Formula & Space group & Case & Method & Cell volume per atom [A^3/atom] \\
\hline
ZrAs2O5 & P21/c & - & r²SCAN+rVV10 & 13.7 \\
MgSe & Fm$\bar{3}$m & - & r2SCAN & 28.3 \\
Ti$_{8}$Cu$_{3}$Te & C2/m & - & optB86b-vdW & 16.0 \\
LaYTe$_{4}$ & P4mm & spin-unpolarized & r²SCAN+rVV10 & 30.4 \\
AuTaO$_{4}$ & Imma & - & r2SCAN & 14.8 \\
Cu$_{4}$CrSe$_{5}$ & P3m1 & - & r²SCAN+rVV10 & 19.5 \\
Cu$_{3}$Co$_{6}$Se$_{8}$ & R$\bar{3}$m & - & r2SCAN & 19.2 \\
Sr2LaO3 & P-3m1 & - & r2SCAN & 17.1 \\